Calculated properties

r2SCAN gives SrAu2Zn6 in P4/mmm an electric field gradient V$_{zz}$ at Au of -15.4 ×10²¹ V/m² and an Au-site field-gradient asymmetry parameter of 0.00.
r2SCAN with HSE06 band edges predicts that the Gd$_\text{Hf}$ defect in monoclinic HfO$_2$ in No. 14 (in the growth that favours it most) has a formation energy (E$_F$ = E$_g$/2) of 0.03 eV.
HSE06 + spin-orbit coupling gives hole-type charge carriers in intermetallic VFeRuAl in No. 216 a thermoelectric power at 900 K and a carrier density of 1e+18 cm⁻³ of 49 uV/K, a thermoelectric power at 900 K and a carrier density of 1e+19 cm⁻³ of 465 uV/K, a thermoelectric power at 900 K and a carrier density of 1e+20 cm⁻³ of 315 uV/K and a thermoelectric power at 900 K and a carrier density of 1e+21 cm⁻³ of 156 uV/K.
r2SCAN gives sodium gadolinium fluoride (Na$_3$GdF$_7$) in No. 1 an effective hole mass along a direction tilted 2° from the normal to the a–b plane of 2.1 m₀, a hole effective mass at 8° from [110] of 15 m₀ and a hole effective mass at 8° from [1−10] of 22 m₀.
r2SCAN + spin-orbit coupling predicts that MoCoNi3 in Cm has a magnetocrystalline anisotropy constant of 0.26 MJ/m³, a MCA energy of 0.094 meV per magnetic atom, an anisotropy field B$_a$ of 1.5 T, a magnetic hardness parameter √(K/(μ₀M_s²)) of 1.29 and a theoretical (BH)_max of 39 kJ/m³.
r2SCAN + spin-orbit coupling gives lanthanum manganese telluride (La$_6$MnTe$_2$) in No. 189 a Mn orbital moment for magnetization along the c axis of -0.009 Bohr magnetons and a Mn orbital moment for magnetization along the a axis of -0.017 Bohr magnetons.
r2SCAN+rVV10 gives a bilayer with PdS$_2$ on top of BiTeI an interface dipole (ID) of 0.049 eV.
r2SCAN with HSE06 band edges predicts that the Sn$_\text{Sb}$ defect in stibiocolumbite (NbSbO$_4$) (in the growth that favours it most) (remark: further charges may be stable) has a charge-state +1 formation energy (E$_F$ at the VB maximum) of -0.29 eV.
r2SCAN predicts that Sc2Co3Pt in P63/mmc has an electric field gradient V$_{zz}$ at Pt of -28.0 ×10²¹ V/m² and a Pt-site field-gradient asymmetry parameter of 0.00.
r2SCAN + spin-orbit coupling predicts that hole-type charge carriers in BaSb$_2$F$_{12}$ in No. 2 (remark: The holes are so heavy that they may hop rather than move in bands, which the calculation assumes) has a maximum PF/τ at 600 K of 6.3 ×10¹⁰ W/(m K² s) and a maximum PF/τ at 900 K of 6.0 ×10¹⁰ W/(m K² s).
r2SCAN gives ordered Ga$_{0.25}$Al$_{0.75}$N in No. 8 a powder d$_{eff}$ of 1.07 pm/V, a max. d$_{SHG}$ (all polarizations parallel) of 1.70 pm/V and a nonlinear optical Miller delta δ$_M$ of 0.025 pm/V.
r2SCAN + spin-orbit coupling gives potassium iron fluoride (K$_2$FeF$_6$) in No. 12 an orbital moment μ$_L$ of Fe for spins parallel to [0.68 0 1] of -0.007 Bohr magnetons and an orbital moment μ$_L$ of Fe for spins parallel to [−0.29 1 0.94] of 0.011 Bohr magnetons.
r2SCAN + spin-orbit coupling predicts that intermetallic MnPt$_4$Zn$_3$ in No. 139 has a Mn orbital moment for magnetization along the c axis of 0.038 Bohr magnetons, a Pt orbital moment for magnetization along the c axis of 0.015 Bohr magnetons, a Mn orbital moment for magnetization along the a axis of 0.029 Bohr magnetons and a Pt orbital moment for magnetization along the a axis of 0.015 Bohr magnetons.
r2SCAN gives CaMgAu2Ga in I-4m2 an electric field gradient V$_{zz}$ at Au of -20.1 ×10²¹ V/m², an Au-site field-gradient asymmetry parameter of 0.92, a size of the Au NMR quadrupolar coupling C$_Q$ of 266 MHz and an Au NQR frequency ν$_{NQR}$ (highest line) of 150 MHz.
r2SCAN predicts that yttrium gold oxide (Y$_4$AuO$_7$) in No. 12 has an electric field gradient V$_{zz}$ at Au of 50.8 ×10²¹ V/m², an Au-site field-gradient asymmetry parameter of 0.09, a size of the Au NMR quadrupolar coupling C$_Q$ of 672 MHz and an Au NQR frequency ν$_{NQR}$ (highest line) of 336 MHz.
r2SCAN with HSE06 band edges gives the Nb$_\text{Zr}$ defect in Zr(PO$_4$)F in No. 15 (in the growth that favours it most) a charge-state +1 formation energy (E$_F$ at the VB maximum) of -2.95 eV, a charge-state 0 formation energy (E$_F$ at the VB maximum) of 0.80 eV, a charge-state -1 formation energy (E$_F$ at the VB maximum) of 5.75 eV, a charge-state -2 formation energy (E$_F$ at the VB maximum) of 12.03 eV and a charge-state -3 formation energy (E$_F$ at the VB maximum) of 18.80 eV.
r2SCAN gives BiCu$_2$NpO$_2$S$_2$ in No. 99 an E$_f$ of -1.41 eV/atom.
r2SCAN with HSE06 band edges gives Sr$_3$P$_6$O$_6$N$_8$ in No. 147 a p-type pinning energy E$_{pin}$(p) − E$_{VBM}$ of 1.42 eV.
r2SCAN predicts that calcium molybdenum oxide (CaMoO$_3$) in No. 2 has an AFM ordering temperature (T$_N$) of 330 K, a magnetic transition temperature from mean-field theory (MFT) of 427 K, a Weiss temperature θ$_W$ of -194 K, a spin-wave bandwidth of 169 meV and a maximum magnon velocity of 41 km s⁻¹.
r2SCAN predicts that Cu$_2$ZnSiTe$_2$Se$_2$ in No. 5 has a √⟨u_a²⟩ of Si at 298 K of 0.091 Å, an rms displacement u$_{rms}$ of Si along [010] at T = 298 K of 0.092 Å, an rms displacement of Si along c at 298 K of 0.093 Å, a √⟨u_a²⟩ of Te at 298 K of 0.098 Å, an rms displacement u$_{rms}$ of Te along [010] at T = 298 K of 0.096 Å and an rms displacement of Te along c at 298 K of 0.097 Å.
r2SCAN gives rubidium ruthenium oxide (Rb$_4$RuO$_5$) in No. 5 a valence-band hole effective mass at an angle of 19° to c of 14 m₀.
r2SCAN+rVV10 predicts that C12H12CoN2O6V2 in P-1 has an AFM ordering temperature (T$_N$) of 1.0 K.
r2SCAN + spin-orbit coupling predicts that intermetallic Cr$_3$MnNi$_{12}$ in No. 123 has a magnetocrystalline anisotropy constant of 0.22 MJ/m³, a MCA energy of 0.026 meV per magnetic atom, an anisotropy field B$_a$ of 0.56 T, a magnetic hardness parameter √(K/(μ₀M_s²)) of 0.54 and a theoretical (BH)_max of 187 kJ/m³.
r2SCAN+U shifted to the HSE06 gap gives thallium cerium chromium oxide (TlCeCr$_2$O$_8$) in No. 12 a refractive index n (λ → ∞) of 1.95, a high-frequency dielectric constant of 3.79, a 589 nm refractive index of 2.01, a birefringence Δn at long wavelengths of 0.075, a Δn(589 nm) of 0.079 and a direct-transition absorption onset at α = 1 × 10⁴ cm⁻¹ of 4.54 eV.
r2SCAN predicts that magnesium titanium telluride (MgTi$_4$Te$_8$) in No. 166 has a Curie point temperature of 97 K, a magnetic transition temperature from mean-field theory (MFT) of 268 K, a Weiss temperature θ$_W$ of 258 K and a spin-wave bandwidth of 389 meV.
r2SCAN gives 193Ir Mössbauer spectroscopy of barium iridium oxide (BaIrO$_5$) in No. 2 a quadrupole splitting ΔE$_Q$ of Ir of 1.08 mm/s, an electric field gradient V$_{zz}$ at Ir of 6.71 ×10²¹ V/m² and an Ir-site field-gradient asymmetry parameter of 0.53.
r2SCAN gives 193Ir Mössbauer spectroscopy of intermetallic Ni$_2$IrAu in No. 123 a quadrupole splitting ΔE$_Q$ of Ir of 0.30 mm/s, an electric field gradient V$_{zz}$ at Ir of 1.92 ×10²¹ V/m² and an Ir-site field-gradient asymmetry parameter of 0.00.
r2SCAN + spin-orbit coupling gives silver ruthenium chloride (AgRuCl$_6$) in No. 148 an orbital moment μ$_L$ of Ru for spins parallel to [0.05 −0.13 1] of 0.025 Bohr magnetons, an orbital moment μ$_L$ of Cl for spins parallel to [0.05 −0.13 1] of 0.006 Bohr magnetons, an orbital moment μ$_L$ of Ru for spins parallel to [1 0.52 0] of 0.021 Bohr magnetons and an orbital moment μ$_L$ of Cl for spins parallel to [1 0.52 0] of 0.005 Bohr magnetons.
r2SCAN + spin-orbit coupling gives PaVO4 in Cmmm a magnetocrystalline anisotropy constant of 0.070 MJ/m³ and a MCA energy of 0.034 meV per magnetic atom.
r2SCAN predicts that the neutral V$_\text{Mn}$ defect in intermetallic Mn$_2$FeAl$_3$ in No. 123 (Mn-rich) (remark: ends as Fe on Mn's site beside a vacancy of Fe) has an energy of formation of 1.03 eV.
r2SCAN gives intermetallic V$_3$WIr$_4$ in No. 47 an electric field gradient V$_{zz}$ at W of 1.85 ×10²¹ V/m² and a W-site field-gradient asymmetry parameter of 0.22.
r2SCAN gives the 197Au Mössbauer spectrum of Ca2Pt4AuGa3 in P-4m2 a quadrupole splitting ΔE$_Q$ of Au of -0.33 mm/s, an electric field gradient V$_{zz}$ at Au of -3.09 ×10²¹ V/m² and an Au-site field-gradient asymmetry parameter of 0.00.